Simulation summary

crystal & system & theory & remark & theoretical bandgap shift upon doping, measured between the host-like band edges [eV] \\
\hline
InGaZnO4 (space group R3m) doped with 3.1×10²¹ cm⁻³ La on 25% of the In sites & gallium and zinc occupying different crystal layers, neutral dopant superlattice, r2SCAN cell parameters of the undoped host, SOC excluded & LAK on r2SCAN geometries & the same calculation in HSE06 missed its lab check & 0.333 \\
sulfur-doped P6₃mc GaN with 1.39% substitution on the nitrogen sublattice (6.1×10²⁰ dopant atoms/cm³) & without spin-orbit coupling, periodic arrangement of neutral dopant atoms, undoped bulk r2SCAN cell dimensions & r²SCAN & the same calculation in HSE06 missed its lab check & 0.014 \\
3C-SiC (F-43m) with Al on 1.56% of the C sites (7.6×10²⁰ cm⁻³) & periodic array of neutral dopants, at the undoped r2SCAN lattice, no spin-orbit coupling & LAK on r2SCAN geometries & not checked against measurements & 0.106 \\
Si (Fd-3m) doped with 0.463 at.% substitutional As (2.3×10²⁰ cm⁻³) & without spin-orbit coupling, periodic arrangement of neutral dopant atoms, undoped bulk r2SCAN cell dimensions & LAK on r2SCAN geometries & the same calculation in HSE06 missed its lab check & -0.012 \\
As-substituted Si3Ge (P-4m2, 4.17% of the Si sublattice, dopant concentration 1.5×10²¹ cm⁻³) & ordered alloy, periodic array of neutral dopants, site beside 2 Si and 2 Ge, at the undoped r2SCAN lattice, site symmetry mm2, no spin-orbit coupling & r²SCAN & the same calculation in HSE06 missed its lab check; another form is close in energy, and other methods may prefer it & 0.034 \\
3C-SiC:N (F-43m, [N] = 1.8×10²¹ cm⁻³, 3.7% of C sites) & without spin-orbit coupling, periodic arrangement of neutral dopant atoms, undoped bulk r2SCAN cell dimensions & HSE06 on r2SCAN geometries & this method missed its lab check & -0.059 \\
In2O3 (Ia-3) at a substitutional H doping level of 1.9×10²¹/cm³ (4.17% of O positions) & without spin-orbit coupling, periodic arrangement of neutral dopant atoms, undoped bulk r2SCAN cell dimensions & HSE06 on r2SCAN geometries & this method missed its lab check & 0.320 \\
SiGe (F-43m) with B on 3.7% of the Si sites (8.7×10²⁰ cm⁻³) & ordered alloy, periodic array of neutral dopants, at the undoped r2SCAN lattice, no spin-orbit coupling & r²SCAN & the same calculation in HSE06 missed its lab check & -0.016 \\
Si3Ge (P-4m2) with Te on 2.08% of the Si sites (7.5×10²⁰ cm⁻³) & ordered alloy, periodic array of neutral dopants, site beside 2 Si and 2 Ge, at the undoped r2SCAN lattice, site symmetry mm2, no spin-orbit coupling & HSE06 on r2SCAN geometries & this method missed its lab check; another form is close in energy, and other methods may prefer it & -0.042 \\
4H polytype of SiC (P6₃mc) with antimony substituted for 2.08% of its silicon atoms (1.0×10²¹ dopants per cm³) & periodically repeated neutral dopants, h site coordinated by 4 C, r2SCAN lattice constants of the pristine host, site symmetry 3m, no SOC & r²SCAN & the same calculation in HSE06 missed its lab check; another form is close in energy, and other methods may prefer it & -0.027 \\
3C-SiC:Sb (F-43m, [Sb] = 3.0×10²¹ cm⁻³, 6.25% of C sites) & without spin-orbit coupling, periodic arrangement of neutral dopant atoms, undoped bulk r2SCAN cell dimensions & HSE06 on r2SCAN geometries & this method missed its lab check & -0.974 \\
3C-SiC:Te (F-43m, [Te] = 1.8×10²¹ cm⁻³, 3.7% of C sites) & without spin-orbit coupling, periodic arrangement of neutral dopant atoms, undoped bulk r2SCAN cell dimensions & TASK on r2SCAN geometries & the same calculation in HSE06 missed its lab check; its carriers just fill a band of the ordered array, and might be free in a random alloy & -0.649 \\
InGaZnO4 (R3m) with Hf on 11.1% of the Zn sites (1.4×10²¹ cm⁻³) & crystal with Ga and Zn in separate layers, periodic array of neutral dopants, at the undoped r2SCAN lattice, no spin-orbit coupling & LAK on r2SCAN geometries & the same calculation in HSE06 missed its lab check & 0.149 \\
R3m phase of InGaZnO4 with titanium impurities occupying 6.25% of the indium lattice sites (7.7×10²⁰ per cm³) & gallium and zinc occupying different crystal layers, neutral dopant superlattice, r2SCAN cell parameters of the undoped host, SOC excluded & TASK on r2SCAN geometries & the same calculation in HSE06 missed its lab check; dopant states pin the Fermi level, so the carrier count is an estimate & 0.000 \\
Ta-substituted 2H-MoSe2 (P63/mmc, 12.5% of the Mo sublattice, 2.0×10²¹ dopants/cm³) & layered crystal in bulk form, neutral dopant superlattice, r2SCAN+rVV10 cell parameters of the undoped host, SOC excluded & TASK on r2SCAN+rVV10 geometries & the same calculation in HSE06 missed its lab check & -0.109 \\
SiGe (F-43m) with P on 0.926% of the Si sites (2.2×10²⁰ cm⁻³) & ordered alloy, periodic array of neutral dopants, at the undoped r2SCAN lattice, no spin-orbit coupling & LAK on r2SCAN geometries & the same calculation in HSE06 missed its lab check & -0.008 \\